Calculated properties

* GaN (gallium nitride), missing N atom, charge +2, spin 1/2, about C3v symmetry, nucleus: Ga with 3 N at 1.88 Å, 3.58 Å from the atom with the most spin: r²SCAN on HSE06 geometries (remark: this charge is never the stable one; rough, as it's sensitive to the k-mesh; the isotropic part lacks core polarization; in a test radical the isotropic part was over 25% off the all-electron value) Fermi contact term for ⁶⁹Ga -8.77 MHz, b(⁶⁹Ga) (axial hf term, A∥ = a + 2b) 18.0 MHz